Calculated properties

Ta₂FeSi₂ (P4/mbm, No. 127); r²SCAN; volume per atom 14.1 Å³/atom